formula, space group, theory, remark, B0 [GPa], measured
BaAuGa2Si, "I4mm, no. 107", PET-OMat-S (machine-learned potential), -, 54, -
InScO3, "R3c, no. 161", PBEsol, -, 175, -
SrCaSb2O4Cl2, "Amm2, no. 38", PBEsol, -, 54, -
ZrTi2SSe5, "P3m1, no. 156", rVV10, -, 37, -
InGa3Sb2As2, "Amm2, no. 38", HSE06, -, 57, -
TiTaCu2, "Pmmm, no. 47", PBEsol, -, 166, -
Ta2V2CN3, P3m1, MACE-MPA-0 (machine-learned potential), -, 303, -
BaNiGe, "P4/nmm, no. 129", MACE-MPA-0 (machine-learned potential), -, 23, -
Mg2InPN4, "Pmn21, no. 31", MACE-MPA-0 (machine-learned potential), -, 135, -
NbRhCo4, "F-43m, no. 216", PBEsol, -, 240, -
CuAu-type CuGaS2, -, r2SCAN, -, 87, "CuGaS2 (gallite, I-42d): bulk modulus = 96 GPa (isothermal, static compression)"
Ta2WMoP4, "Amm2, no. 38", PBEsol, -, 231, -
Ta2SiC, "P63/mmc, no. 194", HSE06, -, 242, -
GaAl3P2Sb2, "Cm, no. 8", PET-OMat-S (machine-learned potential), -, 61, -
BaZn2GeGa, I4mm, SevenNet-0 (machine-learned potential), -, 44, -
Ba2SnSbO6, "Fm-3m, no. 225", MACE-MPA-0 (machine-learned potential), -, 117, -
Tl2SnHg2Te4, "C2/m, no. 12", PET-OMAD-S (machine-learned potential), -, 25, -
Sc2HfVO, P4/mmm, PBEsol, not the ground state, 122, -
In3Ga4NAs6, Cm, PBEsol, -, 69, -
Al4GaN3O3, "Pmm2, no. 25", HSE06, -, 133, -
SrCd2F6, "P-31m, no. 162", LDA, -, 66, -
Bi4Te3S3, Pmn21, PET-OMAD-S+D3(BJ) (machine-learned potential), doubtful: it relaxed to a cell whose proportions differ from the given one's by over 8%, 33, -
Hf2ZrPb3, "Cmmm, no. 65", PBEsol, -, 96, -
LiYPdPb, "F-43m, no. 216", PBEsol, -, 84, -
RbK2Cu3As2, R-3m, PBEsol, -, 27, -
ZnSnO3, "R32, no. 155", PBEsol, -, 171, -
Ti2VPd, P42/mmc, PET-MAD-S 1.6 (machine-learned potential), -, 145, -
Cr2Ni5Pt, "I4/mmm, no. 139", MACE-MPA-0 (machine-learned potential), -, 192, -
ZrTiAu, "I4mm, no. 107", PBEsol, -, 139, -
BaSrNF, "R3m, no. 160", PBEsol, -, 50, -
NaAgF2, P21/m, r2SCAN, -, 65, -
ZrTiN, Cmmm, HSE06, -, 206, -